PBE0-D3(BJ)//ωB97X-D3(BJ) run on gas-phase dissociative ionization e⁻ + MoO2Cl2(OMe2) → MoO2Cl(OMe2) + Cl⁺ + 2 e⁻ (remark: not checked against measurements) finished: thermochemical threshold Eth(0 K) = 16.46 eV